First-principles data

HISS run on Cl_O in amorphous In-Ga oxide (In:Ga = 1:1), at an O site originally bonded to Ga at 2.02 Å, In at 2.09 Å, In at 2.17 Å, In at 2.33 Å, Fermi level at the conduction band minimum, against ½Cl2 and ½O2 (remark: a learned potential made the glass; not checked against measurements; one site in one model; the ion has left its site, so it's more like an interstitial near a neutral vacancy) finished: ΔEf (charge -1) = 2.44 eV
DFT-r2SCAN run on a-InGaZnO4 (cooling rate 270 K/ps), In atom (bonded to 5 O and 1 H; to 5 O without the defect; 1.93 Å from the defect) at interstitial H (charge -1; as H on metal; nearest metals In at 1.8 Å, In at 1.9 Å, In at 2.6 Å, Zn at 3.2 Å and In at 3.6 Å) (remark: not checked against measurements; a learned potential made the glass; usually not the lowest form at this charge; without the cell's charged background, about 0.2 eV higher per unit of positive charge; with the core hole its sign may differ) finished: initial-state indium 1s core-electron binding energy minus its mean value in the film without defects = -0.07 eV, initial-state indium 1s core-electron binding energy minus that of the same atom without the defect = -0.07 eV
ωB97M-V/SMD//B3LYP-D4 run on first intermediate in the aqueous cleavage of the Si-O bond of Si(OSiH3)2(OH)-OSiH3 (a cluster model of SiO2) by water (helped by ethylenediamine), 3 further explicit waters, etchant at 1 mol/L, associative path; at this point: adduct finished: Si-O WBO (bond to leaving group) = 0.55, IAO-derived charge of the silicon center = 1.85 e, IAO charge on the leaving O = -1.02 e
HSE06 on r2SCAN geometries run on amorphous In-Ga-Zn-O (In:Ga:Zn = 1:2:1), In atom (bonded to 5 O; 3.85 Å from the defect) at an O vacancy holding one H (charge +1; as H on metal; the missing O was bonded to 1 In, 2 Ga and 1 Zn; nearest metals Ga at 1.8 Å, Ga at 2.1 Å, In at 2.2 Å, Zn at 2.4 Å and Zn at 3.6 Å) (remark: such values missed their lab check, which had only other elements; a learned potential made the glass) finished: nuclear quadrupole interaction constant C_Q(¹¹⁵In) = 255 MHz
DFT-HSE06 run on monoclinic HfO2 (space group P21/c), interstitial Ag, net spin 0 μB at charge +3 and 1 μB at charge +2 (remark: such values missed their lab check) finished: reorganization energy in charge state +3, from the optimized geometry of charge state +2 = 1.05 eV, HR factor, q = +3, starting at the q = +2 geometry = 22, effective phonon energy ħΩ in charge state +3, along the +3/+2 configuration coordinate = 42 meV, reorganization energy in charge state +2, from the optimized geometry of charge state +3 = 1.20 eV, HR factor, q = +2, starting at the q = +3 geometry = 26, effective phonon energy ħΩ in charge state +2, along the +3/+2 configuration coordinate = 40 meV
r2SCAN on HSE06 geometries run on c-Si, Zn_Si-C_i associate, charge -1, spin 1/2, about C2v symmetry, nucleus: Si with 1 Zn at 2.29 Å and 3 Si at 2.32 to 2.33 Å, 3.5 Å from the atom with the most spin, mean of 2 alike (remark: a lower, rearranged state exists) finished: Voronoi spin population of the atom = 0.034 electrons
r2SCAN+rVV10//rev-vdW-DF2 run on AlH2(CH2CHCH2)/RhAl(110) with mixed Al/Rh termination (remark: the same calculation in rev-vdW-DF2 missed its lab check on binding energies) finished: harmonic ΔG_ads at 200 °C, 10 Pa = -2.41 eV, harmonic ΔG_ads at 300 °C, 10 Pa = -2.17 eV, harmonic ΔG_ads at 400 °C, 10 Pa = -1.92 eV
B2GP-PLYP-D3(BJ)//ωB97X-D3(BJ) run on gas-phase dissociative electron attachment e⁻ + nacnac → CH3NC(CH3)CHC(CH3)NCH2 + H⁻, parent molecule: the neutral radical of the N,N'-dimethyl-2,4-pentanediiminato ligand (remark: not checked against measurements; spin-contaminated) finished: thermochemical onset at 0 K = 1.36 eV